First-principles data

When ZnSe (cubic, F-43m) is measured, the band gap is 2.6 eV. mBEEF predicts that ZnSe (space group Pmmn, #59) has a computed band gap of 1.92 eV.